Calculated properties

[BEEF-vdW (VASP, free layers: 2, k points: 12, layers: 4)] O/Ni(111) (ε = +4%): adsorption energy of oxygen at a coverage of 1/4 ML = -2.33 eV, adsorption energy E_ads of the O added between 1/4 and 1/2 ML = -1.54 eV, oxygen adsorption energy for the coverage step from 1/2 to 1 ML = -0.179 eV
[HSE06 hybrid DFT] O hopping along NH(for O)-Si⁴⁺-CH2(for O) in amorphous SiO2, model D (around 18: Si-O-Si 116° and 148°): energy difference for the hop (final minus initial) = -1.22 eV, diffusion barrier = 3.84 eV
[PET-MAD (a learned potential, unrelaxed)] Sb-doped a-Ti₀.₅₀Si₀.₅₀/Si contact (sample 14, dopant on Si site 1 in the film, coordination 3 Ti + 3 Si): energy change on segregation from the bulk = 0.796 eV
[HSE06 (our DFT code)] oxygen adsorbed on -2.5%-strained Al(111) with a subsurface Ir layer: adsorption energy of oxygen at a coverage of 1/4 ML = -4.55 eV, adsorption energy E_ads of the O added between 1/4 and 1/2 ML = -4.71 eV, oxygen adsorption energy for the coverage step from 1/2 to 1 ML = -5.23 eV, adsorption-induced work-function shift ΔΦ at θ = 1/4 ML = 0.51 eV